r²SCAN+rVV10 gives the band of the antisymmetric Hf-Cl stretch of Cl bonded to Hf (one mode per cell) at the reacting site before the step O-HfCl3* + H2S → O-HfCl2(SH)* + HCl (earlier: HfCl4 binds at O-H and loses Cl as HCl) on α-cristobalite SiO2(101) surface with 4.9 single silanol groups per nm² (simulation cell of 1.6 nm²) (remark: such values missed their lab check in r2SCAN+rVV10; less sure, as it couples to atoms that were held) a harmonic frequency ω of 355 cm⁻¹ and a harmonic band position after H → D exchange of 353 cm⁻¹.
LAK gives an interstitial H atom in a stack of amorphous Al2O3 between two Mo(110) electrodes, with 6.2 excess O atoms per nm² (embedded 3.3 Å in the electrode at interface 1, 8.9×10¹³ cm⁻²) (remark: one site in one model) a Bader partial charge of H of -0.63 e.
transition-state theory on r²SCAN+rVV10 gives the reaction Si-CH3 + NH3 → Si-NH2 + CH4 of one molecule with one Si-CH3 bond in organosilicate glass (SiCOH) with CH3/Si = 1 (Si22C22O33H66 model) (1.84 Å bond selected for a low-energy activated complex, first shell of 3 O and 1 C for the attacked Si, 3 H and 1 Si for the leaving C, Si–C–neighbor angles 110°, 111°, 113°) (remark: not checked against measurements; the glass is a bond-switching model; may be several orders of magnitude too high; no tunnelling or back reaction) a log10 rate coefficient (s⁻¹, molecule already at the bond, 25 °C) of -21.3 and a log₁₀ k_eff (effective rate per bond in s⁻¹, equilibrium with 1 bar gas, 25 °C) of -26.5.
RPBE-D3//r²SCAN+rVV10 predicts that SiH2Cl2 adsorbate on a hydroxylated monoclinic ZrO2(-111) surface with a bridging OH coverage of 4.5 per nm² (coverage 0.75 per nm², reacted: split into SiH2 (on O) and 2 × Cl (on Zr), 2 Si-Cl bonds opened) (remark: not checked against measurements; other products may be lower) has a reactive adsorption energy from the gas (negative if exothermic) of -1.34 eV.
r2SCAN meta-GGA gives scandium substituting for zinc in indium gallium zinc oxide (No. 160) (ordered structure, +1 charge state) a radial distance R of the 3 nearest O atoms from Sc of 2.01 Å, a radial force constant kr between Sc and each of its 3 nearest O neighbours of 9.2 eV/Å², a separation between scandium and its 4th closest neighboring oxygen atom of 2.02 Å, a k_stretch(Sc–O) for the 4th nearest O of 8.1 eV/Å², a separation between scandium and its 5th closest neighboring oxygen atom of 2.31 Å and a k_stretch(Sc–O) for the 5th nearest O of 0.7 eV/Å².
ωB97M-V/SMD//B3LYP-D4 with no outer waters predicts that [Zn(NH3)2(OH)(H2O)2]⁺(aq) (trigonal-bipyramidal geometry, singlet state) has a WBI(Zn–NH3) of 0.18, a Wiberg bond index (WBI) between Zn and the hydroxo ligand of 0.24, a minimum Zn–water Wiberg bond order of 0.06 and a Zn–H₂O Wiberg bond order (highest value) of 0.07.
rev-vdW-DF2//r²SCAN+rVV10 gives an inhibitor layer of (dimethylamino)trimethylsilane (bound by SiMe3(NMe2) + H* → SiC3H9* + C2H7N) on disordered RuO2 layer on Ru(0001), with 3.8 OH per nm² (a model of ruthenium's native oxide) (1.57 nm² cell) (remark: r2SCAN+rVV10 missed its lab check on layers' densities and losses; its electronic state is in doubt; one patch of a glass that a learned potential made) a stepwise reaction energy per added molecule for a coverage increase from 0 to 0.6 molecules/nm² of -0.94 eV, a stepwise reaction energy per added molecule for a coverage increase from 0.6 to 1.3 molecules/nm² of -0.96 eV, a stepwise reaction energy per added molecule for a coverage increase from 1.3 to 1.9 molecules/nm² of -0.88 eV, a stepwise reaction energy per added molecule for a coverage increase from 1.9 to 2.5 molecules/nm² of -0.46 eV and a stepwise reaction energy per added molecule for a coverage increase from 2.5 to 3.2 molecules/nm² of 0.93 eV.
r²SCAN+rVV10//rev-vdW-DF2 predicts that the reaction Al(C2H5)2(Cp)* → Al(C2H5)2* + (Cp)* on Al-terminated θ-CuAl2(001) (remark: the same calculation in rev-vdW-DF2 missed its lab check) has an Ea from the adsorbed reactant of 0.30 eV and a transition-state level on the energy profile, with the gas-phase reactant as zero of -1.04 eV.
transition-state theory on r²SCAN+rVV10 predicts that imidazole adsorbed on Mo (110), bare (1.12 nm² surface unit cell, gas-phase pressure of 10 Pa) has a log10 of the equilibrium site occupancy (fraction of sites) by the intact molecule at 250 °C, neglecting reactions of 0.0.
RPBE on rescaled rev-vdW-DF2 geometries gives one arsenic atom incorporated on the ruthenium sublattice of RuAl at 4.2 Å below the Al/Ru-terminated (110) face (remark: the same calculation in rev-vdW-DF2 missed its lab check on pure metals) a ΔE_sub (As from AsH3(g) − 3/2 H2(g), Ru to Ru(s)) of 0.95 eV.
harmonic transition-state theory on r²SCAN+rVV10//rev-vdW-DF2 gives the reaction of adsorbed Rh(CH2CHCH2) with adsorbed H to give adsorbed Rh and adsorbed CH3CHCH2 on Al/Rh-terminated RhAl(110) (remark: the same calculation in rev-vdW-DF2 missed its lab check on barriers; the saddle is only one stage's, and another may be higher; DFT didn't follow the whole path) a log10(kf/s⁻¹) at 200 °C, per site at unit coverages of 3.5, a log10(kf/s⁻¹) at 300 °C, per site at unit coverages of 5.2, a log10(kf/s⁻¹) at 400 °C, per site at unit coverages of 6.3 and a log10 of the reverse rate coefficient in s⁻¹ per surface site at 300 °C, for unit coverages of the reacting species of 10.3.
RPBE on r²SCAN+rVV10 geometries predicts that a BaTiO3(001) thin-film capacitor (polar tetragonal P4mm phase) with TiN(001) electrodes at zero bias (short circuit) (17 cation planes thick, ending in BaO, rock-salt TiN strained to fit the film, abrupt single-domain model) (remark: the same calculation in r2SCAN+rVV10 missed its lab check; the electrode is strained by up to 6.1%; carriers spilled into the film in r2SCAN+rVV10, so barriers and fields reflect a pinned band edge, not the interface; includes any change in the interface's bonding) has a change in electron Schottky barrier height on polarization reversal (P away from minus toward the electrode) of -0.47 eV.
transition-state theory on optB88-vdW//r²SCAN+rVV10 gives Hf(NO3)4 adsorbed on a full inhibitor layer of acetylacetone (enol) (bound by Hacac → C5H7O2* + ½ H2; 2.7 per nm²) on W (110), bare (supercell area of 1.48 nm²) (remark: not checked against measurements; with estimated vibrations) a kB T² d ln k_des/dT for molecular desorption at 250 °C of 0.89 eV, a log10 of the first-order rate constant for molecular desorption in s⁻¹ at 150 °C of 7.0, a log10 of the first-order rate constant for molecular desorption in s⁻¹ at 250 °C of 9.0 and a log10 of the first-order rate constant for molecular desorption in s⁻¹ at 350 °C of 10.4.
PBE0-D3(BJ)//ωB97X-D3(BJ) gives the gas-phase dissociative electron attachment e⁻ + VO(OMe) → V(OMe)⁻ + O (remark: not checked against measurements) a thermodynamic threshold (T = 0 K) of 5.64 eV.
optB88-vdW//rev-vdW-DF2 gives the reaction Ti(C6H6)2(g) + 2 SiH3CH3(g) → TiSi2(s) + 7/3 C6H6(g) + 5 H2(g) (remark: this method missed its lab check, putting depositions too far uphill) a reaction energy (electronic) of -0.04 eV, a free energy of reaction, ΔGr, at 200 °C and a partial pressure of 1 bar for each gas of -2.64 eV, a free energy of reaction, ΔGr, at 300 °C and a partial pressure of 1 bar for each gas of -3.09 eV and a free energy of reaction, ΔGr, at 400 °C and a partial pressure of 1 bar for each gas of -3.56 eV.
r²SCAN+rVV10 gives a single Zr atom on unsupported monolayer hexagonal BN with a six-atom ring hole passivated by 6 H, one per rim atom (remark: not checked against measurements) a permeation barrier across the sheet, referenced to the landing site of 0.27 eV.